Simulation summary

* In3SnGe2Sb3 in R3: HSE06 hybrid DFT atomic volume 27 A^3/atom
* bismuth oxytelluride in I4/mmm, +1% [001] uniaxial strain: r2SCAN meta-GGA atomic volume 20 A^3/atom